Simulation summary

Formula, Case, Theory, Remark, Core-level Ti 2p3/2 binding-energy shift (relative to the substrate's own line) [eV], Initial-state part of the Ti 2p3/2 shift (relative to the substrate's own line) [eV], Final-state (screening) part of the Ti 2p3/2 shift (relative to the substrate's own line) [eV]
hydroxylated anatase TiO2(001) slab with 4.7 terminally bound OH per nm² of surface, "surface Ti atom (bonded to 6 O; 1.5 Å below the adsorbate-free surface's top heavy atom) beside intact adsorbed MoF6, surface concentration Γ = 0.78 nm⁻²", r2SCAN ΔSCF on r2SCAN+rVV10 geometries, "its lab check passed, but had no case like this; the real surface's full reconstruction is left out; at best metastable, as a reacted form is lower; less sure for a transition metal in a compound", -0.03, -0.32, 0.29